First-principles data

- BaAl<sub>2</sub>Ti<sub>2</sub>O<sub>8</sub> (P-3, #147), neutral V<sub>O</sub> center (3-fold site), 26-atom cell, from the pure elements: r²SCAN+D3(BJ) defect formation energy 6.49 eV
- Sr<sub>2</sub>Pt<sub>3</sub>AuGe<sub>4</sub> (P-4m2, #115), neutral V<sub>Pt</sub> center (5-fold site), 30-atom cell, from the pure elements: DFT-r2SCAN defect formation energy 2.39 eV
- W2S3Se (P1), Cl substituting for S (site 2 of 3), 1 in 18: HSE06+D3(BJ) substitution energy 2.03 eV
- Au<sub>5</sub>Zn<sub>2</sub> (C2/c, #15), (001) surface, 3.7 Å film: DFT-r2SCAN surface energy 0.98 J/m²
- Cu<sub>2</sub>CdSiS<sub>4</sub> (I-42m, #121), (100) surface, 5.4 Å film: HISS theoretical smallest direct gap 2.342 eV [expt.: bulk Cu2CdSiS4 (orthorhombic, Pmn21): band gap 2.45 eV]
- Ag<sub>2</sub>HgGeS<sub>2</sub>Te<sub>2</sub> (Fmm2, #42): DFT-HSE06 (remark: doubtful) theoretical band gap 0.41 eV
- HfTiSi (Pnma, #62), (010) surface, 3.6 Å film: DFT-r2SCAN density of states within about 0.2 eV of the Fermi level 1.679 states/eV per atom
- SbS<sub>2</sub> (C2/m, #12), Sn<sub>Sb</sub> center (site 2 of 2), 1 in 12: r²SCAN+D3(BJ) substitution energy 0.24 eV
- NiSbO2 (C2221), (110) surface, 8.8 Å film: PBEsol+U electron affinity 3.77 eV
- Sb<sub>6</sub>Se<sub>6</sub>Te<sub>2</sub>S (Cm, #8): r²SCAN+D3(BJ) energy of formation -0.25 eV per atom
- BaCa (R-3m), Sr substituting for Ca, 1 in 16: DFT-HSE06 substitution energy -0.10 eV
- Mg<sub>2</sub>HgZn<sub>2</sub>Te<sub>5</sub> (Imm2, #44), neutral Zn<sub>Mg</sub> center, 30-atom cell, from the pure elements: PET-OMAD-S (machine-learned potential) defect formation energy 0.88 eV
- SrCuAs (P6<sub>3</sub>/mmc, #194), (11-20) surface, 6.3 Å film: WC (remark: doubtful: it includes the strain energy of another functional's geometry) surface energy 1.16 J/m²
- Ca8Pt5Au (I-4), neutral Pt vacancy (site 1 of 2), 28-atom cell: optPBE-vdW density of states within about 0.4 eV of the Fermi level 0.420 states/eV per atom
- Ta8W (I4/mmm), neutral Ta vacancy (8-fold site), 27-atom cell, W-rich: DFT-PBEsol defect formation energy 3.23 eV
- Cs2U2O7 (C2/m), neutral O vacancy (3-fold site), 33-atom cell: DFT-PBEsol mean outward shift of the defect site's first shell of neighbours 0.080 Å, largest shift of a host atom 0.225 Å